Computed values

When CsTaWO6 (space group Ima2) is calculated with r2SCAN, the density ρ is 7.00 g/cm^3 and the cohesive energy (E_coh) is 6.47 eV atom⁻¹.